Simulation summary

According to r2SCAN, for the best-conducting or the mean polarisation, HfVSb (space group I4/mmm) has a lowest plasmon energy ħω_p (highest-conductivity or averaged polarization) of 18.54 eV. At the DFT-r2SCAN level, In5RhLa (space group P4/mmm) shows a volumetric mass density of 8.01 g/cm^3, an energy relative to the most stable decomposition products of -15 meV per atom, a cohesion energy of 3.63 eV per atom and a Fermi-level density of states of 0.33 per eV per atom.